DFT results

formula & case & method & length of the new N-Mg bond in the product [Å] \\
\hline
MgCl$_{2}$ (10-14) & ligand transfer Cl* + Si(CH3)3(NMe2) → NMe2* + SiCl(CH3)3, which hands NMe2 to a top Mg atom (originally bonded to 5 Cl), 1.56 nm² surface cell & r²SCAN+rVV10 & 2.08 \\